First-principles data

- Pd_5 on clean β-Mo2N(001), lowest-energy geometry found, no chemical reaction with the support: RPBE (remark: the same calculation in r2SCAN+rVV10 missed its lab check; this method wrongly makes the bulk metal magnetic) energy per atom relative to the bulk metal -0.20 eV